HSE06+SOC run on BiAsO₄ (space group No. 14), electrons in the conduction band finished: (S²σ/τ)_max at T = 300 K = 9.2 ×10¹⁰ W/(m K² s), (S²σ/τ)_max at T = 600 K = 20 ×10¹⁰ W/(m K² s), (S²σ/τ)_max at T = 900 K = 25 ×10¹⁰ W/(m K² s)